DFT results

* Ce2Ru2Al [Cmce], (010) facet, 9.9 Å slab: PBEsol surface energy σ 1.45 J/m^2
* AlGaSSe2 [Cc]: PBEsol (remark: doubtful: it relaxed to a cell whose proportions differ from the given one's by over 8%) cell volume per atom 23.6 Å³/atom
* MnPd12Au3 [P4/mmm], point defect Co(Pd) (site 5 of 5), 1 of 24 replaced: PET-OMat-S (machine-learned potential) substitutional energy 0.39 eV
* InGaAlSb3 [Amm2]: r²SCAN density of states within about 0.4 eV of the Fermi energy 0.309 states/eV per atom